TiW2 (space group Cmmm), (010) surface, 6.7 Å film
functional: EAM (force field)
E_surf: 1.84 J/m2